Simulation summary

compound	symmetry	functional	result
C8H14N4O4	P-1, #2	r2SCAN+rVV10	nearest neighbours (H–O) 0.98 Å; nearest neighbours (H–N) 1.01 Å; nearest neighbours (C–H) 1.08 Å; nearest neighbours (C–O) 1.23 Å; nearest neighbours (C–N) 1.32 Å
Y2ZnGa3	Imm2, #44	r2SCAN	nearest neighbours (Zn–Ga) 2.47 Å; nearest neighbours (Ga–Ga) 2.50 Å; nearest neighbours (Y–Ga) 3.10 Å
C6H2BrF3	Pc, #7	r2SCAN+rVV10	nearest neighbours (C–H) 1.08 Å; nearest neighbours (C–F) 1.34 Å; nearest neighbours (C–C) 1.38 Å; nearest neighbours (C–Br) 1.87 Å
Zr4Co2Zn5	P2/m	r2SCAN	nearest neighbours (Zn–Zn) 2.51 Å; nearest neighbours (Zr–Co) 2.55 Å; nearest neighbours (Co–Zn) 2.59 Å
PtB	P-3m1, #164	r2SCAN	nearest neighbours (B–B) 2.04 Å; nearest neighbours (Pt–B) 2.12 Å
Tl2YAcS4	P2/m, #10	r2SCAN+rVV10	nearest neighbours (Y–S) 2.76 Å; nearest neighbours (Ac–S) 2.95 Å; nearest neighbours (Tl–S) 3.18 Å
YMgPt2Ga4	Amm2, #38	r2SCAN	nearest neighbours (Pt–Ga) 2.57 Å; nearest neighbours (Mg–Pt) 2.79 Å; nearest neighbours (Y–Pt) 2.81 Å
K3TlCe2S6	C2/m, #12	r2SCAN+rVV10	nearest neighbours (Ce–S) 2.57 Å; nearest neighbours (K–S) 3.06 Å; nearest neighbours (Tl–S) 3.08 Å
Sc12Cu5In	Immm, #71	r2SCAN	nearest neighbours (Cu–Cu) 2.40 Å; nearest neighbours (Sc–Cu) 2.55 Å; nearest neighbours (Sc–In) 3.10 Å
BaMgPd	P4/nmm	r2SCAN	nearest neighbours (Mg–Pd) 2.76 Å; nearest neighbours (Ba–Pd) 3.38 Å
CsHgTe2	Cccm, #66	r2SCAN+rVV10	nearest neighbours (Hg–Te) 2.86 Å; nearest neighbours (Cs–Te) 3.85 Å
Mg4Sn3	Immm	r2SCAN	nearest neighbours (Mg–Sn) 3.08 Å; nearest neighbours (Mg–Mg) 3.17 Å
Pd5SnTe	P4/mmm, #123	r2SCAN	nearest neighbours (Pd–Te) 2.69 Å; nearest neighbours (Pd–Pd) 2.80 Å; nearest neighbours (Pd–Sn) 2.80 Å
ZrZnAl	Imma, #74	r2SCAN	nearest neighbours (Zn–Zn) 2.60 Å; nearest neighbours (Zn–Al) 2.62 Å; nearest neighbours (Zr–Al) 3.06 Å
Rh3Sb2Te2	P21/c	r2SCAN	nearest neighbours (Rh–Sb) 2.54 Å; nearest neighbours (Rh–Te) 2.68 Å
Cs3Cu2NpCl9	P-3m1, #164	r2SCAN+U+rVV10	nearest neighbours (Cu–Cl) 2.31 Å; nearest neighbours (Np–Cl) 2.61 Å; nearest neighbours (Cs–Cl) 3.54 Å